Computed values

compound & symmetry & method & result \\
\hline
(HCl)(Cl2) & #2 & r2SCAN+rVV10 & E_f -0.41 eV atom⁻¹ \\
Au2HfTe3 & #12 & r2SCAN+rVV10 & pressure coefficient of the band gap dE_g/dP -35.6 meV/GPa; computed slope of Eg versus the natural logarithm of volume 1.69 eV; computed hydrostatic deformation potential of the lowest direct gap (dE/d ln V) 1.59 eV; bulk modulus under hydrostatic loading 47.3 GPa \\
Rb2BaSnSe4 & #121 & r2SCAN+rVV10 & hull distance 10 meV per atom; cohesive energy (E_coh) 3.66 eV atom⁻¹; density 4.72 g/cm³; energy of formation including the spin-orbit interaction -1.385 eV atom⁻¹ \\
ordered Cs0.5Rb1.5CrO4 & #164 & r²SCAN & minimum Cr–O interatomic distance 1.63 angstrom; minimum Rb–O interatomic distance 2.67 angstrom; minimum Cs–O interatomic distance 2.96 angstrom \\